DFT results

a 6-atom Au cluster on bare Si(100), with buckled dimers (p(2×2)), lowest form found, unreacted with the surface
functional: rev-vdW-DF2
remark: the same calculation in r2SCAN+rVV10 missed its lab check; may include a change of the surface itself; a larger cell may hold a lower, longer shape; rests on an intact structure that is metastable against reacting with the surface
−E_form per atom of the adsorbed cluster, relative to isolated adatoms (positive = stable): 0.13 eV
E_(N−1) + E1 − EN (adsorbed clusters and isolated adatom): 0.18 eV